Calculated properties

Crystal, Space group, System, Functional, Remark, Work function [eV], experiment
tantalum digermanide (TaGe2), -, "(0001)-oriented slab, thickness ≈ 11 Å", PBEsol, -, 4.39, -
TaAsBr, R3m, "sheet, 3 layers", PBEsol, doubtful, 3.81, -
Na2CoSnO4, C2/m, "(010) surface, 7.9 Å film", PBE, -, 3.93, -
(100) tetragonal ordered Si2.5Ge1.5C surface, I-4m2, film thickness 5.4 Å, rev-vdW-DF2, -, 5.17, -
(110) cubic AgNaO surface, F-43m, film thickness 7.9 Å, PBEsol, -, 3.29, -
MoRu, P-6m2, "(11-20) surface, 6.8 Å film", PBEsol, -, 4.24, -
(001) AlBMo MAB phase surface, -, film thickness 10.8 Å, PBEsol, -, 4.39, -
Pt2GeSi, -, "(100) film, about 8 Å thick ({110} on the underlying tetragonal axes), with Ti for the outermost Ge", r²SCAN, -, 4.61, -
TaN, P63/mmc, "(10-10) surface, 10.1 Å film", r²SCAN, -, 4.46, "TaN (phase not stated): work function 4.3 eV (film, approximate, gate metal)"
(11-20) trigonal PdSeTe surface, P3m1, film thickness 7.9 Å, r2SCAN+rVV10, -, 4.77, -
(001) FeSi-type AlPt surface, -, film thickness 9.8 Å, r²SCAN, -, 4.56, -
(0001) hexagonal tantalum disilicide surface, -, film thickness 4.4 Å, PBEsol, -, 4.42, TaSi2 (P6222): work function 4.71 eV (298 K)
(100) orthorhombic NbO4W surface, Cmmm, film thickness 13.9 Å, LDA, -, 5.05, -
(110) cubic BeCoGeNi surface, F-43m, film thickness 5.8 Å, PBE, -, 4.92, -
(010) monoclinic Ga6TiW surface, C2/m, film thickness 7.6 Å, r²SCAN, -, 4.44, -
titanium diselenide (TiSe2), -, "Sb-on-Ti substitution in a sheet, with 25% antimony and +3% equibiaxial strain in the sheet plane", PBEsol, -, 5.36, -